First-principles data

Formula; Space group; Case; Theory; Remark; Diffusion barrier along [010] without ZPE correction [eV]; Em along [010] (with ZPE) [eV]
orthorhombic MoN; Pnma; Heᵢ migration; r2SCAN; not checked against measurements; 0.99; 0.96